Task: estimate the r2SCAN result for As at the Σ5 symmetric tilt grain boundary with [001] tilt axis and (210) GB plane in bcc Mo (areal solute density 1/0.89 nm⁻²) (remark: this method missed its lab check).
Answer: lowest segregation energy, referenced to a substitutional site in bulk Mo (negative values favour segregation) -1.61 eV